First-principles data

Calculations on HfN3NbTa (Cm, No. 8) with DFT-PBE yield a formation energy per atom of -1.3 eV per atom. Calculations on GeSi14Sn (Cm, No. 8) with DFT-PBEsol yield a formation energy per atom of 0.0 eV per atom.